* single Mo adatom on the Al_0.75W_0.25 top layer of Al(111): transition-state theory on RPBE with r²SCAN+rVV10's prefactor (remark: not checked against measurements; the adatom is partly embedded, or the surface buckles under it; the added element's arrangement is assumed; the prefactor is assumed, and may be tenfold off) rate per path of the adatom exchange mechanism with a surface-layer atom at 25 °C 0.058 s⁻¹, rate per path of the adatom exchange mechanism with a surface-layer atom at 100 °C 42 s⁻¹, rate per path of the adatom exchange mechanism with a surface-layer atom at 250 °C 78000 s⁻¹, rate per path of the adatom exchange mechanism with a surface-layer atom at 400 °C 5e+06 s⁻¹
* one adsorbed Al atom on a (110)-oriented Cu substrate compressed by 1.5% along both in-plane directions: transition-state theory on RPBE with r²SCAN+rVV10's prefactor (remark: not checked against measurements; the prefactor is assumed, and may be tenfold off) rate per path of the adatom exchange mechanism with a surface-layer atom at 25 °C 8.6e+09 s⁻¹, rate per path of the adatom exchange mechanism with a surface-layer atom at 100 °C 2.9e+10 s⁻¹, rate per path of the adatom exchange mechanism with a surface-layer atom at 250 °C 1.2e+11 s⁻¹
* Fe adatom on Rh(110): transition-state theory on PBEsol (remark: the same calculation in r2SCAN+rVV10 missed its lab check on barriers; the prefactor is assumed, and may be tenfold off) rate per path of the adatom exchange mechanism with a surface-layer atom at 25 °C 0.052 s⁻¹, rate per path of the adatom exchange mechanism with a surface-layer atom at 100 °C 29 s⁻¹, rate per path of the adatom exchange mechanism with a surface-layer atom at 250 °C 40000 s⁻¹, rate per path of the adatom exchange mechanism with a surface-layer atom at 400 °C 2.2e+06 s⁻¹
* a single Fe adatom on Mo(211): transition-state theory on r²SCAN+rVV10 (remark: this method missed its lab check on barriers; the slab's magnetism may be an artefact; the prefactor is assumed, and may be tenfold off) rate per path of the adatom exchange mechanism with a surface-layer atom at 25 °C 9.9e-16 s⁻¹, rate per path of the adatom exchange mechanism with a surface-layer atom at 100 °C 3.3e-10 s⁻¹, rate per path of the adatom exchange mechanism with a surface-layer atom at 250 °C 0.00065 s⁻¹, rate per path of the adatom exchange mechanism with a surface-layer atom at 400 °C 2.0 s⁻¹
* one adsorbed Ta atom on a (111)-oriented Au substrate compressed by 3% along both in-plane directions: transition-state theory on r²SCAN+rVV10 (remark: not checked against measurements; the adatom is only metastable, as it can enter the surface; the adatom is metastable, as it's lower once it enters or rearranges the surface; functionals disagree on its spin; the prefactor is assumed, and may be tenfold off) rate per path of the adatom exchange mechanism with a surface-layer atom at 25 °C 1.6e+11 s⁻¹
* single Co atom adsorbed on a pseudomorphic Cu bilayer on Ru(0001): transition-state theory on RPBE with r²SCAN+rVV10's prefactor (remark: not checked against measurements; the added element's arrangement is assumed; the prefactor is assumed, and may be tenfold off) rate per path of the adatom exchange mechanism with a surface-layer atom at 25 °C 1100 s⁻¹, rate per path of the adatom exchange mechanism with a surface-layer atom at 100 °C 95000 s⁻¹, rate per path of the adatom exchange mechanism with a surface-layer atom at 250 °C 1.5e+07 s⁻¹, rate per path of the adatom exchange mechanism with a surface-layer atom at 400 °C 2.5e+08 s⁻¹